Computed values

cubic AuZn5 (space group F-43m, No. 216) / DFT (PBEsol) (remark: doubtful) / imaginary part of the refractive index at 589 nm 6.177
In3BP4 (space group R3m) / r2SCAN meta-GGA / ΔE_f -0.06 eV per atom
CI3F3Sn (space group C2/m) / rVV10 / calculated band gap 1.54 eV
hexagonal Zr12AlSi5C6 (space group P-62m, No. 189) / PET-OMAD-S (machine-learned potential) / ΔE_f -0.84 eV per atom
HSbS2 (space group C2/m) / DFT-LDA / calculated smallest valence-to-conduction band gap at the same k-point 1.345 eV
tetragonal UPt2In (space group I4/mmm, No. 139), +3% biaxial strain in the (001) plane, other dimensions held / PBEsol+SOC / N(E) within ~0.4 eV of E_F 1.584 states/eV per atom / largest atomic spin magnetic moment 0.979 μ_B / magnitude of the largest atomic orbital magnetic moment 1.190 μ_B
trigonal RuCo3Ni4Ge4 (space group P3m1, No. 156) / MACE-MPA-0 (machine-learned potential) / mean atomic volume 12.0 Å3/atom
tetragonal Mg5Ru4In (space group P4/mmm, No. 123) / HSEsol+SOC / mean atomic volume 15.8 Å3/atom
monoclinic Ag2GeS3 (space group Cc, No. 9) / DFT-LDA / orientationally averaged effective hole mass (harmonic average) 0.226 m_0
RbPtF6 (space group R-3m) / DFT-LDA / calculated band gap 0.00 eV
rock-salt InSe (space group Fm-3m, No. 225), at 1.5 GPa / DFT (PBEsol) / N(E) within ~0.2 eV of E_F 0.463 states/eV per atom / Fermi velocity averaged over the Fermi surface 9.150 10⁵ m/s
wurtzite MnTe, +2% biaxial strain in the (10-10) plane, other dimensions held / SevenNet-0 (machine-learned potential) (remark: not the ground state) / E_strained − E_unstrained 5.917 meV atom⁻¹ / mean biaxial stress (tension positive) 1.446 GPa
monoclinic Au2SiSe3 (space group Cc, No. 9) / DFT-LDA / mean atomic volume 22.1 Å3/atom
V3W2Al (space group P4/mmm) / PET-OMat-S (machine-learned potential) (remark: without LO-TO splitting) / highest-frequency Γ mode without LO–TO splitting 333 cm^-1
AgAlSe2O8 (space group C2/m), at 2 GPa / HSE06 hybrid DFT / m_e* 0.45 m_0
tetragonal ordered K0.25Rb0.75LiTe (space group I4mm, No. 107), -1% biaxial strain in the (001) plane / HSE06 hybrid DFT / m_e* 0.25 m_0